DFT results

ferroelectric LiTaO$_3$, Sc incorporated on the Ta sublattice (Sc$_{Ta}$) by DD-RSH-CAM (remark: this charge state isn't settled) => shortest Sc–O separation, defect charge -2 2.03 angstrom, magnitude of the Sc displacement from its lattice site for defect charge -2 0.02 angstrom